LAK on r2SCAN geometries predicts that a Ga atom (bonded to 4 O at 1.83 to 1.90 Å) in amorphous 2:1:2 indium-gallium-zinc oxide (non-defective cell, melt-quench realization 6) (remark: such values missed their lab check; a learned potential made the glass) has a ⁷¹Ga quadrupolar coupling constant C_Q of 17.9 MHz.

optB88-vdW//rev-vdW-DF2 predicts that Rh(100) with adsorbed cyclo-CH(O)CH2CH2CHCHCH2CH2CH (remark: the same calculation in rev-vdW-DF2 missed its lab check) has a ΔE_f (vs. H2O(g), CH4(g), H2(g)) of 6.43 eV.

TASK predicts that arsenic on the silicon site near the SiO2/Si3N4 interface (d = 1.1 Å from interface 2 into a-SiO2, first shell 1 N / 3 O) (remark: one site in one model; shallow levels aren't counted) has a stable charge state q at E_F = E_V (amorphous Si3N4) of 1 e and a defect charge state with the Fermi level at the conduction band edge of amorphous Si3N4 of -1 e.

PBE0-D3(BJ) on r2SCAN+rVV10 geometries gives the reaction Zn-O + H2 → Zn-H + H-O of one molecule with one Zn-O bond in InGaZnO4 (amorphous) (single 2.05 Å bond chosen for low E_TS, 4 O around the attacked Zn, 2 Ga and 2 Zn around the leaving O, whose other bonds make 99°, 113° and 126° with this one) (remark: the same calculation in r2SCAN+rVV10 missed its lab check on reaction energies; a learned potential made the glass; other bonds change too; the search is unsure in glasses with a metal; reducing the cations instead may be far more favourable) a net reaction energy E_rxn (reference: molecule in vacuum and empty glass matrix, negative values favorable) of 0.63 eV.

DD-PBE0 on HSE06 geometries gives the La(Zr)–Y(Hf) complex in HfZrO4 (space group Pc) (polar orthorhombic phase, Hf and Zr in alternate (001) planes, charge -1, spin 1/2, about C1 symmetry, nucleus: Hf with 7 O at 2.01 to 2.34 Å, 2.06 Å from the atom with the most spin) (remark: this charge is never the stable one) a local spin population from Voronoi analysis of -0.011 electrons.

ωB97X-D3(BJ) predicts that gaseous CoCl2(thf)⁻ (triplet, in loosely held pieces, anion of: dichloro(tetrahydrofuran)cobalt) has a minimum interatomic separation between Co and Cl of 2.176 angstrom and an interatomic distance d(Co-O) of 4.788 angstrom.

r²SCAN gives an O vacancy holding one H in amorphous In-Ta oxide (In:Ta = 5:1) (remark: a learned potential made the glass; not checked against measurements; leaves out levels buried in the valence band) a σ of the occupied KS defect level over sites, charge -1 of 0.16 eV.

B3LYP-D4/C-PCM with no outer waters predicts that solution-phase [Ru(NH3)2(H2O)4]⁴⁺ in H2O (spin-1 octahedral complex) has a Ru–N(ammine) bond distance of 2.052 angstrom, a shortest bond distance between ruthenium and an aqua ligand of 1.976 angstrom and a Ru–H2O bond length (max) of 2.027 angstrom.

HSE06 gives the Ta(i) defect in monoclinic ZrO2 (lowest-energy structure on the migration pathway) (remark: a rival form or path lies close; not checked against measurements) a V_rel (q = +2, E_F = VBM) of 15.6 Å^3 and an Ω_rel for q = +2 with E_F at the conduction-band minimum of 14.5 Å^3.

rev-vdW-DF2 predicts that the band of the rock of CH3 bonded to Si (mixed with the bend of OH bonded to two Al; 4 modes per cell) at the reacting site before the step O-H* + O-SiMe2(NMe2)* → (O)2SiMe2* + HNMe2 (earlier: SiMe2(NMe2)2 binds at O-H and loses NMe2 as HNMe2) on hydroxylated alpha-Al2O3 (0001) carrying 15.3 × 10¹⁴ bridging OH/cm² (1.4 nm² surface cell) (remark: not checked against measurements) has an out-of-plane IR intensity per cell of 11 km/mol.

TASK on r2SCAN+rVV10 geometries gives a shorted metal-ferroelectric-metal structure of Pca2_1 ZrO2(001) with N-terminated ZrN(111) as top and bottom electrodes (8 cation planes thick, rock-salt ZrN strained to fit the film, single domain, polarization counted from cubic fluorite) (remark: the same calculation in r2SCAN+rVV10 missed its lab check; the electrode is strained by up to 6.2%; an electrode reconstructed; an interface reacted; includes any change in the interface's bonding) a Δφ_Bn on switching P from pointing toward the electrode to pointing away from it of 0.76 eV.

harmonic transition-state theory on r2SCAN+rVV10//rev-vdW-DF2 predicts that the dissociation of Ta(CH3O)4(NH3)* into Ta(CH3O)4(NH2)* and H* on N-terminated ε-TaN(10-11) (remark: the same calculation in rev-vdW-DF2 missed its lab check on barriers; a bond is so stretched that an adsorbate may be little more than its pieces) has a log10 of the site-normalized backward rate constant in s⁻¹ at unit coverages, 300 °C of -4.5.

optB86b-vdW on r2SCAN geometries gives the Sn(Nb) defect in NbN (space group P-6m2) (element-rich limits at μ_i = μ_i(pure element) or where a vacancy formation energy reaches zero, other compounds neglected) (remark: not checked against measurements) a solution energy of Sn under Nb-rich conditions, relative to bulk Sn of 5.06 eV and a solution energy of Sn under N-rich conditions, relative to bulk Sn of 2.39 eV.

rev-vdW-DF2 gives an ordered monolayer of the carboxylic acid C12H25NO2 (R-COOH → RCOO* + ½ H2, R = 11-aminoundecyl) on bare Pt(111) (3.75 molecules per nm², 1 per cell) a number of tail bonds in the gauche conformation of 0 per cell, an average number of bonds to the surface of 2 per molecule and a bond length ⟨r(O_mol–Pt_surf)⟩ of 2.12 angstrom.

r²SCAN gives an O atom (bonded to 4 In; 3.48 Å from the defect) at interstitial H (charge +1; as a hydroxyl; nearest metals In at 2.6 Å, In at 2.6 Å, In at 2.6 Å, In at 2.7 Å and In at 2.8 Å) in a-In2O3 (remark: not checked against measurements; a learned potential made the glass; without the cell's charged background, about 0.2 eV higher per unit of positive charge; with the core hole its sign may differ) a ΔE_B(O 1s, initial state) with respect to the pristine-film O average of -0.53 eV and an initial-state ΔBE(O 1s) vs. the same atom without the defect of 0.10 eV.

r²SCAN predicts that the recoil ejection of Si from the surface of bare (0001) surface of β-Si3N4 in a reconstructed form (recoil of an Si lying 0.66 Å below the topmost atom (3 Si-N bonds to the surface) at 25° to the outward normal, random open azimuth, 1.50 nm² supercell at 0 K) has a mean Si-N bond length between it and the substrate before the kick of 1.70 angstrom, a pre-kick Bader charge of the kicked Si of 2.90 e and a mean Bader charge ⟨q_N⟩ of its bonding partners before the recoil of -2.22 e.

r²SCAN predicts that an O atom (bonded to 3 Ga; to 2 Ga without the defect; 2.45 Å from the defect) at interstitial H (charge -1; as H on metal; nearest metals Ga at 1.6 Å, Ga at 2.3 Å, Ga at 2.4 Å, Ga at 2.9 Å and In at 3.2 Å) in a-InGaO (In:Ga = 1:5) (remark: not checked against measurements; a learned potential made the glass; usually not the lowest form at this charge; without the cell's charged background, about 0.2 eV higher per unit of positive charge; with the core hole its sign may differ) has a ΔE_B(O 1s, initial state) with respect to the pristine-film O average of -0.58 eV and an initial-state ΔBE(O 1s) vs. the same atom without the defect of 0.21 eV.

PBEsol gives the band of the umbrella of GeH3 bonded to Ge (mixed with the umbrella of GeH3 bonded to Si; one mode per cell) at the reacting site after the step Ge2H6(g) → GeH3* + GeH3* (at the two atoms of one dimer (bare Si and bare Ge)) on otherwise hydrogen-saturated 2×1 silicon (001) surface (2.4 nm² surface cell) (remark: the product may have lower forms) an ω_harm of 724 cm-1.

harmonic transition-state theory on RPBE//rev-vdW-DF2 predicts that H2O(ads) → OH(ads) + H(ads) on Ru(10-15) with 1.2 nm⁻² of preadsorbed 2,4-dimethylpentadienyl (1.69 nm² cell, dmpd: 2,4-dimethylpentadienyl) (remark: any barrier to entering the layer is left out) has a log10(s_r) at 300 °C, with s_r the reactive sticking coefficient without blocking by the layer of -4.9.

HSE06 on r2SCAN geometries predicts that an O atom (bonded to 1 Ga and 3 Zn; 3.15 Å from the defect) at interstitial H (charge +1; as a hydroxyl; nearest metals Zn at 2.3 Å, Zn at 2.3 Å, Ga at 2.4 Å, Zn at 2.5 Å and Ga at 3.0 Å) in a-GaZnO (Ga:Zn = 1:1) (remark: such values missed their lab check; a learned potential made the glass) has a ¹⁷O C_Q of 2.82 MHz.

r2SCAN ΔSCF predicts that a metal with a share of the trapped electrons at an O vacancy holding one H (charge -1; with two electrons trapped on metals) in amorphous Ga-Zn oxide (Ga:Zn = 1:2) (remark: not checked against measurements; a learned potential made the glass; some sites may ionize in a larger cell; some sites include a lasting rearrangement of the glass; most sites are probably less stable than at charge +1) has a Ga 2p XPS BE shift variability between sites where the probed atom is Ga (1 SD, n = 18) of 0.33 eV and a Zn 2p XPS BE shift variability between sites where the probed atom is Zn (1 SD, n = 25) of 0.32 eV.

binary-encounter-Bethe (BEB) theory on G0W0 levels//ωB97X-D3(BJ) gives gaseous Al(NMe2) (name: (dimethylamido)aluminium) (remark: not checked against measurements) a rate coefficient for ionization by electron impact (Maxwell–Boltzmann distribution, k_BT_e = 2 eV) of 8.3e-16 m³/s, a rate coefficient for ionization by electron impact (Maxwell–Boltzmann distribution, k_BT_e = 3 eV) of 4.9e-15 m³/s, a rate coefficient for ionization by electron impact (Maxwell–Boltzmann distribution, k_BT_e = 5 eV) of 2.4e-14 m³/s and a rate coefficient for ionization by electron impact (Maxwell–Boltzmann distribution, k_BT_e = 10 eV) of 1e-13 m³/s.

r2SCAN+rVV10//rev-vdW-DF2 gives the reaction 22 HfSi(s) + Hf(N(CH3)2)4(g) → 11 HfSi2(s) + 8 HfC(s) + 4 HfN(s) + 12 H2(g) (remark: this method missed its lab check, putting depositions too far uphill) a ΔE_rxn (electronic) of -7.65 eV, a reaction free energy ΔG(T = 200 °C, p_i = 1 bar for each gas) of -16.30 eV, a reaction free energy ΔG(T = 300 °C, p_i = 1 bar for each gas) of -17.49 eV and a reaction free energy ΔG(T = 400 °C, p_i = 1 bar for each gas) of -18.73 eV.

CCSD(T)//ωB97X-D3(BJ) gives the gas-phase dissociative electron attachment e⁻ + NbBr5 → NbBr4 + Br⁻ (remark: not checked against measurements) a reaction threshold energy from thermochemistry at 0 K of -1.12 eV.